We ran r2SCAN meta-GGA on NNaOSi (Pca2$_{1}$, orthorhombic) and found that its electron band mass is 0.47 m0. We ran r2SCAN meta-GGA on Cu$_{4}$P$_{3}$Sr (P4/mmm, tetragonal) (remark: metallic, and in good metals electrons carry most of the heat) and found that its electronic thermal conductivity LσT at 300 K (Wiedemann–Franz) is 36 W/m-K, its K/μ is 1.89, its longitudinal elastic wave velocity (v$_{l}$) is 5.51 km/s, its sound velocity v$_{T}$ (shear mode) is 3.07 km/s, its average elastic wave velocity v$_{m}$ is 3.42 km/s, its Debye temperature is 409 K and its amorphous limit of the lattice thermal conductivity is 1.0 W/m-K. When tetragonal silver gallium sulfide is calculated with r2SCAN shifted to the HSE06 gap, the ordinary index n$_{o}$ at 589 nm (E ⊥ c) is 2.61 and the refractive index at 589 nm for light polarized along c is 2.58. In the lab, it shows a refractive index of 2.3548 (at 10000 nm, in the basal plane) and a refractive index of 2.3012 (single crystal, at 10000 nm, along c, 293 K). We ran r2SCAN+rVV10 shifted to the HSE06 gap on KCaInCl6 (P-31c) and found that its long-wavelength refractive index is 1.66, its high-frequency dielectric constant is 2.77, its index of refraction at 589 nm is 1.69, its long-wavelength refractive-index anisotropy is 0.015, its birefringence Δn at 589 nm is 0.016 and its Abbe number is 41. We ran r2SCAN+rVV10 on K3Ca2USe6 (C2/m) and found that its shortest U–Se bond length is 2.78 Å, its shortest Ca–Se bond length is 2.96 Å and its shortest K–Se bond length is 3.24 Å. We ran r2SCAN meta-GGA on MnPt$_{3}$Si$_{4}$Sr$_{2}$ (P$\bar{4}$m2, tetragonal) and found that its site-projected magnetic moment of Mn is 3.59 Bohr magnetons. We ran r2SCAN+rVV10 on TlCeAgS3 (Cmcm) and found that its avg. Bader vol. (Tl) is 28.9 Å^3, its avg. Bader vol. (Ag) is 18.9 Å^3, its avg. Bader vol. (Ce) is 18.3 Å^3 and its avg. Bader vol. (S) is 26.9 Å^3. We ran r2SCAN meta-GGA on WMoNiRu (Pmmm) and found that its real part of the relative permittivity at 633 nm is -1.6 and its imaginary part of the relative permittivity at 633 nm is 36. We ran r2SCAN meta-GGA on F$_{6}$FrOs (R$\bar{3}$m, rhombohedral) and found that its energy separation to the next conduction band of the same spin is 0.00 eV and its energy offset ΔE to the next same-spin valence band is 0.00 eV. We ran HSE06 hybrid DFT on AgCrS$_{4}$Ti (P2/m, monoclinic) and found that its theoretical band gap is 1.00 eV. When Sr3NiAg (C2/m) is calculated with r2SCAN meta-GGA, the electronic density of states at the Fermi level N(E$_{F}$) is 0.73 per eV per atom. When Mn2VSn (Fm-3m) is calculated with r2SCAN meta-GGA, the R at λ = 450 nm is 52 %, the R at λ = 550 nm is 53 %, the R at λ = 633 nm is 58 % and the R at λ = 650 nm is 58 %.